First-principles data

crystal  case  functional  remark  isotropic ¹¹B hyperfine coupling a [MHz]  axial ¹¹B hyperfine coupling b (A∥ = a + 2b) [MHz]
c-BN  substitutional Ti on the B site (Ti_B), charge 0, spin 1/2, about D2d symmetry, nucleus: B with 4 N at 1.56 to 1.57 Å, 3.61 Å from the atom with the most spin, mean of 4 alike  r²SCAN on HSE06 geometries  in a test radical the isotropic part was over 25% off the all-electron value  0.21  0.59